Computed values

At the HSE06 level, Hf3In2Al (space group P4/mmm, tetragonal) shows a computed electronic band gap of 0.00 eV.